DFT results

Compound & Space group & Case & Method & Remark & Result \\
\hline
Sn3Sb2Te6 & R-3m, #166 & - & r2SCAN+rVV10 & without spin-orbit coupling & calculated band-gap energy 0.2 eV \\
LaNbO3 & Pnma, #62 & double counting: following, bands: pbesol, kelvin: 600 & PBEsol+DMFT at 600 K, paramagnetic & - & DMFT gap in the paramagnetic phase 0.0 eV; DMFT mass renormalization 1.78; γ per formula unit (DMFT) 13.6 mJ/(mol K²); largest screened local moment along one axis from paramagnetic DMFT 0.71 μB; largest single-axis instantaneous local moment from dynamical mean-field theory 1.68 μB \\
Cu5ScO4 & P21/c & - & r²SCAN & - & ρ 5.54 g/cm3; decomposition energy ΔE_d (compound minus competing phases) 59 meV/atom; cohesion energy 4.78 eV per atom \\
Nb4Mn2Ge & Cmmm, #65 & double counting: fixed, bands: r2scan, kelvin: 600 & r2SCAN+DMFT at 600 K with a fixed double counting, paramagnetic & - & DMFT gap in the paramagnetic phase 0.0 eV; largest screened local moment along one axis from paramagnetic DMFT 0.80 μB; largest single-axis instantaneous local moment from dynamical mean-field theory 2.18 μB \\
Ni4Pt3 & R-3m, #166 & - & r²SCAN & - & net magnetization 0.6 μB per atom \\
TaMoO & P6_3/mmc, #194 & - & r²SCAN & - & volume per atom 16 Å³/atom \\
FeScTaO5 & P4/nmm, #129 & - & r2SCAN+U & - & E_f -2.8 eV per atom \\
K4CdO3 & Imm2, #44 & - & derived from G₀W₀@HSE06 & - & one-shot GW bandgap correction ΔE_g on top of HSE06 0.96 eV \\
LaSc3Si3 & Pnma, #62 & - & r²SCAN & - & volume per atom 21 Å³/atom \\
CaY2HfSe6 & R-3m, #166 & - & r²SCAN & - & calculated band-gap energy 1.5 eV \\
MgBe4CN2 & R-3m & - & diffusion Monte Carlo on cohesion (with LDA's fixed nodes, against r2SCAN) & - & ΔE_coh (DMC − DFT) -0.26 eV per atom \\
Mn(SO4)2 & P-3, #147 & - & r2SCAN+U+rVV10 & - & ρ 3.21 g/cm3; decomposition energy ΔE_d (compound minus competing phases) 24 meV/atom \\
Ba3SiSe5 & P63mc & - & r²SCAN & - & volume per atom 35 Å³/atom \\
Heusler Co2ZrSn & Fm-3m, #225 & - & r²SCAN & - & G 88 GPa; tensile modulus 222 GPa \\
GeRuO4 & I4_1md, #109 & - & r²SCAN & - & volume per atom 10 Å³/atom \\
Zn2ZrO4 & Pbca, #61 & - & r²SCAN & - & ρ 5.54 g/cm3; decomposition energy ΔE_d (compound minus competing phases) 104 meV/atom; cohesion energy 5.29 eV per atom \\